First-principles data

crystal	case	functional	remark	solution energy (taking up corundum and H2O and giving off monoclinic HfO2) [eV per Al]	change on doping in the vacuum-level step (face near the dopants minus far face) [eV]
a free-standing (100) film of 6 cation layers cut from polar orthorhombic (Pca21) HfO2	polar axis c, 1×2 cell, bare, doped with 1 Al for Hf and 1 interstitial H per 51 Å² cell, dopants in the outermost cation layer	r²SCAN+rVV10	not checked against measurements; the doped film is only metastable	-1.193	-0.14